At the r²SCAN-D4/SMD//B3LYP-D4 level, the aqueous cleavage of the Si-Ge bond of Si(OH)3-Ge(GeH3)3 (a cluster model of SiGe) by HF (3 further explicit waters, etchant at 1 mol/L, associative path) (remark: this method missed its lab check) shows a Gibbs energy of the reactant complex relative to the separated reactants (25 °C) of 8.2 kJ/mol, a Gibbs energy of the first transition state relative to the separated reactants (Si-F forms and 2 H transfers, 25 °C) of 42.8 kJ/mol, a Gibbs energy of the first intermediate relative to the separated reactants (adduct, 25 °C) of 39.0 kJ/mol, a Gibbs energy of the second transition state relative to the separated reactants (Si-Ge breaks, 25 °C) of 37.6 kJ/mol, a Gibbs energy of the second intermediate relative to the separated reactants (with the bond broken and a new group on the center, 25 °C) of 14.4 kJ/mol and a Gibbs energy of the third transition state relative to the separated reactants (H transfer, 25 °C) of 9.0 kJ/mol.
According to LAK ΔSCF on r²SCAN geometries, an O atom (of a hydroxyl; neighbours Zn at 2.01 Å (which has 4 O), Zn at 2.03 Å (3 O), Zn at 2.06 Å (4 O); H at 0.980 Å; 0.98 Å from the defect) at interstitial H (charge -1; as a hydroxyl; nearest metals Zn at 2.4 Å, Zn at 2.5 Å, Zn at 2.5 Å, Zn at 2.6 Å and Ga at 2.8 Å) in amorphous ternary oxide containing gallium and zinc in a mole ratio of 1 to 5 (remark: a learned potential made the glass; metals trap two of the electrons, and in HSE06 such forms are almost never as stable as charge +1; includes a lasting rearrangement of the glass; without the cell's charged background, about 0.2 eV higher per unit of positive charge) has a core-level O 1s binding-energy shift (relative to its element's mean in the defect-free film) of 1.52 eV.
At the HSE06 on r²SCAN+rVV10 geometries level, AlN with dual cation substitution by Ca (16.7%) and Ti (16.7%) in the layered-hexagonal (h-BN-type) phase, layers held planar (in-plane lattice fixed to that of wurtzite (0001) at -1% biaxial strain, one Al32Ca8Ti8N48 special quasirandom structure) (remark: this method missed its lab check) shows a theoretical band gap (counting any defect levels) of 1.62 eV.
At the r²SCAN+rVV10 level, the reaction ZrI* + 3 F* → Zr vacancy + ZrF3I(g) at a top Zr atom (originally bonded to 6 F; already out on the surface, 6.4 Å from its lattice site) on fluorinated monoclinic ZrO2(-111), with 18.0 F per nm² (in a rebuilt form of the surface, 1.33 nm² cell) (remark: not checked against measurements; the surface has many rebuilt forms, and lower ones may exist; the surface is metastable, as it has a lower form) shows a desorption energy of the etch product of 2.50 eV.